amorphous InGaZnO4 of low density (5.24 g/cm³), In atom (bonded to 4 O; 3.07 Å from the defect) at interstitial H (charge +1; as a hydroxyl; nearest metals Ga at 2.5 Å, Ga at 2.6 Å, Zn at 2.6 Å, In at 2.7 Å and Ga at 2.9 Å) / LAK on r²SCAN geometries (remark: such values missed their lab check, which had only other elements; a learned potential made the glass) / C_Q(¹¹⁵In): 278 MHz